First-principles data

crystal & symmetry & case & functional & remark & energy of formation [eV] \\
\hline
ordered AlP$_{0.4}$Sb$_{0.6}$ & R3m & neutral $\mathrm{V_{Sb}}$ defect (site 1 of 3), pure-element reservoirs, 70-atom supercell & HSE06 & doubtful: it includes the strain energy of another functional's geometry & 3.29 \\